| Crystal | Symmetry | Method | Remark | Result |
|---|---|---|---|---|
| Ag7 Cu3 | Amm2, no. 38 | HSE06 | doubtful: it includes the strain energy of another functional's geometry | formation energy per atom 0.05 eV per atom |
| GaAlTeS | P3m1 | MS-PBEl | - | computed electronic band gap 1.21 eV |